Simulation summary

clean W(110) surface, reaction HfCp(NMe2)3 → C11H22HfN3* + H* (by C-H scission; HfCp(NMe2)3 = (cyclopentadienyl)tris(dimethylamido)hafnium) at a full inhibitor layer of butanal (bound by butanal → C4H7O* + ½ H2; 4.0 per nm²), less one molecule per cell,, 1.48 nm² cell, gas at 10 Pa by transition-state theory on optB88-vdW//r²SCAN+rVV10 (remark: not checked against measurements; other bonds change too; with estimated vibrations) -> log10 of the reverse rate constant in s⁻¹ at 250 °C -0.8
bare (100) face of TiN, reaction MoCl5 → MoCl5* (between the inhibitors) at a full inhibitor layer of benzotriazole (bound by benzotriazole → C6H4N3* + ½ H2; 5.0 per nm²), less one molecule per cell,, 1.78 nm² cell, gas at 10 Pa by transition-state theory on r²SCAN+rVV10 (remark: not checked against measurements; from a constrained structure, not a true saddle; the top may be a constrained point on the way into the layer; with estimated vibrations) -> log10 of the reverse rate constant in s⁻¹ at 400 °C -2.0
amorphous Si3N4 with 4.3 NH2 and 4.3 NH per nm², reaction [C4H10N]H* + RuO4 → [C4H10N]ORuO2(OH)* at a full inhibitor layer of butylamine (bound by BuNH2 → C4H11N*; 1.7 per nm²), less one molecule per cell,, 1.16 nm² cell, gas at 10 Pa by transition-state theory on r²SCAN+rVV10 (remark: not checked against measurements; a higher saddle may lie on the way; a lower path may exist; an unconfirmed saddle; its edge-sharing tetrahedra may be unusually reactive; one patch of a glass that a learned potential made; the slab has a lower form; with estimated vibrations) -> log10 of the reverse rate constant in s⁻¹ at 250 °C -7.8, log10 of the reaction probability at 250 °C -4.4
clean Pt(111) surface, reaction Hf(NMe2)4 → C8H23HfN4* + H* (by C-H scission; Hf(NMe2)4 = tetrakis(dimethylamido)hafnium) at a full inhibitor layer of ethanol (bound by EtOH → C2H5O* + ½ H2; 4.2 per nm²), less one molecule per cell,, 1.67 nm² cell, gas at 10 Pa by transition-state theory on rev-vdW-DF2//r²SCAN+rVV10 (remark: not checked against measurements; from a constrained structure, not a true saddle; with estimated vibrations) -> log10 of the reverse rate constant in s⁻¹ at 250 °C 8.1, log10 of the reaction probability at 250 °C 0.0
clean Ru(0001) surface, reaction Hf(NMe2)4 → C8H23HfN4* + H* (by C-H scission; Hf(NMe2)4 = tetrakis(dimethylamido)hafnium) at a full inhibitor layer of diethyl sulfide (bound by Et2S → C2H5S* + C2H5*; 2.5 per nm²), less one molecule per cell,, 1.57 nm² cell, gas at 10 Pa by transition-state theory on rev-vdW-DF2//r²SCAN+rVV10 (remark: not checked against measurements; no path to this product was searched; the inhibitors move aside, over an unknown barrier; with estimated vibrations) -> log10 of the reverse rate constant in s⁻¹ at 250 °C 1.8
amorphous SiO2 surface with an OH density of 4.1 nm⁻², reaction O-H* + HfI4 → O-HfI3* + HI, 1.45 nm² cell, gas at 10 Pa by transition-state theory on optB88-vdW//r²SCAN+rVV10 (remark: r2SCAN+rVV10 missed its lab check on sticking probabilities; one patch of a glass that a learned potential made; the slab has a lower form) -> log10 of the reverse rate constant in s⁻¹ at 250 °C 11.2, log10 of the reaction probability at 250 °C 0.0
clean Mo(110) surface, reaction MoCl5 → MoCl4* + Cl* at a full inhibitor layer of butanethiol (bound by BuSH → C4H9S* + ½ H2; 5.9 per nm²), 1.54 nm² cell, gas at 10 Pa by transition-state theory on optB88-vdW//r²SCAN+rVV10 (remark: not checked against measurements; each molecule is taken to wait as the bound ion; from a constrained structure, not a true saddle; its electronic state is in doubt; the inhibitors move aside, over an unknown barrier; the top may be a constrained point on the way into the layer; with estimated vibrations) -> log10 of the reverse rate constant in s⁻¹ at 400 °C 2.2
amorphous Al2O3 surface with an OH density of 7.2 nm⁻², reaction O-H* + Ta(NMe2)5 → O-Ta(NMe2)4* + HNMe2 (Ta(NMe2)5 = pentakis(dimethylamido)tantalum), 1.11 nm² cell, gas at 10 Pa by transition-state theory on optB88-vdW//r²SCAN+rVV10 (remark: r2SCAN+rVV10 missed its lab check on sticking probabilities; one patch of a glass that a learned potential made; other bonds change too; the slab has a lower form) -> log10 of the reverse rate constant in s⁻¹ at 250 °C 4.8, log10 of the reaction probability at 250 °C 0.0
amorphous HfO2 surface with an OH density of 6.7 nm⁻², reaction O-H* + Hf(OtBu)4 → O-Hf(OtBu)3* + tBuOH (Hf(OtBu)4 = tetrakis(tert-butoxo)hafnium) at a full inhibitor layer of aniline (bound by aniline + OH* → C6H6N* + H2O; 4.2 per nm²), 1.19 nm² cell, gas at 10 Pa by transition-state theory on rev-vdW-DF2//r²SCAN+rVV10 (remark: not checked against measurements; a surface atom is drawn up, over an unknown barrier; an unconfirmed saddle; one patch of a glass that a learned potential made; with estimated vibrations) -> log10 of the reverse rate constant in s⁻¹ at 250 °C 10.5, log10 of the reaction probability at 250 °C -27.3